Simulation summary

Crystal; Space group; System; Functional; Remark; top zone-centre optical mode [cm-1]
Cu5Au4Co; P3m1; -; EAM (force field); without LO-TO splitting; 256
SrGeS3; Pm-3m; -; MACE-MPA-0 (machine-learned potential); without LO-TO splitting; 163
Rh2YP2; P4/nmm; -; SevenNet-l3i5 (machine-learned potential); without LO-TO splitting; 373
TaI3Br; C2/m; -; DFT-LDA; without LO-TO splitting; 246
Ga4AuSb; R-3m; -; HSE06 hybrid DFT; without LO-TO splitting; 159
H8NC3Cl; P21/c; +2.4% uniaxial strain along [010], other dimensions held; r2SCAN meta-GGA; without LO-TO splitting; 3140
CsTiI3; P63/mmc; -; MACE-MPA-0 (machine-learned potential); without LO-TO splitting; 165
Sb2InSn; P4/mmm; -; HISS; without LO-TO splitting; 124